DFT results

A Si dangling bond (backed by three Si, a model of the Pb1 centre) with added O near the interface of Si4O5N2/Si(001) (1.1 Å on the silicon side of interface no. 2) was studied in HISS (remark: one site in one model; a metastable level in HSE06; a lower structure may be missing; the passivant also bonds to other atoms; a nearby site is lower; a lower state of another sort isn't counted; includes a wider rearrangement of the stack; the same calculation in HSE06 missed its lab check), where its +1/0 CTL with respect to the VBM of Si equals 0.34 eV and its 0/-1 CTL with respect to the VBM of Si equals 0.11 eV.
Within TASK, a Si DB with three Si nearest neighbours near the interface of Si(001)/SiO2/HfO2 (in the silicon layer, 0.7 Å away from interface 4 with SiO2, bottom (001) face) (remark: one site in one model; one charge is only metastable; the same calculation in HSE06 failed its lab check) is found to have a +1/0 CTL with respect to the VBM of Si of -0.31 eV.
Within HISS, a Si dangling bond (backed by three O) near the interface of SiO2 on Si(001) under 1.5% biaxial compression (3.3 Å into the a-SiO2 from interface 2) (remark: one site in one model; the same calculation in HSE06 missed its lab check) is found to have a +1/0 CTL with respect to the VBM of Si of 0.19 eV.
a Si vacancy near the interface of HfO2 on Si(001) (8.5 Å into the Si from interface 1, the upper (001) face of Si against HfO2, at a site bonded to 4 Si) was studied in TASK (remark: one site in one model; one charge is only metastable; the same calculation in HSE06 missed its lab check), where its +2/+1 CTL with respect to the VBM of Si equals -0.49 eV and its +1/0 CTL with respect to the VBM of Si equals -0.11 eV.
Within r²SCAN, H interstitial near the Si3N4–Si(001) interface (depth 0.2 Å in Si (interface 2), bonded to 1 N in charge state +1 and to 1 Si in charge state -1) (remark: one site in one model; one charge is only metastable; includes a wider rearrangement of the stack; its depth differs with its charge; the same calculation in HSE06 missed its lab check) is found to have a +1/-1 CTL with respect to the VBM of Si of 1.33 eV.
near-interface N vacancy in Si2N2O/Si(001) (d = 2.6 Å from interface 2 into a-Si2N2O, local coordination 3 × Si) was studied in HISS (remark: one site in one model; the defect moves or rebonds away from this site; a lower state of another sort isn't counted; the same calculation in HSE06 missed its lab check), where its +1/0 CTL with respect to the VBM of Si equals 1.09 eV.
Within HSE06, a Si dangling bond (backed by two Si and one O) with B in place of the Si near the interface of Al2O3 on Si(001) (in the silicon layer, 0.6 Å away from interface 2 with Al2O3, bottom (001) face) (remark: one site in one model; one charge is only metastable; this method missed its lab check) is found to have a 0/-1 CTL with respect to the VBM of Si of 1.55 eV.
silicon dangling bond with two Si neighbors and one O neighbor, near the interface of a Hf0.5Zr0.5O2/SiO2 bilayer on Si(001) (0.6 Å inside the Si from interface 1, where its top (001) surface meets SiO2) was studied in HSE06 (remark: one site in one model; one charge is only metastable; this method failed its lab check), where its 0/-1 CTL with respect to the VBM of Si equals 1.35 eV, its distance of the (0/-1) trap level below E_C of Si equals -0.23 eV, its (0/-1) charge transition level above the a-SiO2 VBM equals 5.32 eV, its trap level (0/-1) below E_C of a-SiO2 equals 2.15 eV, its (0/-1) charge transition level above the a-Hf0.5Zr0.5O2 VBM equals 4.46 eV and its trap level (0/-1) below E_C of a-Hf0.5Zr0.5O2 equals 0.85 eV.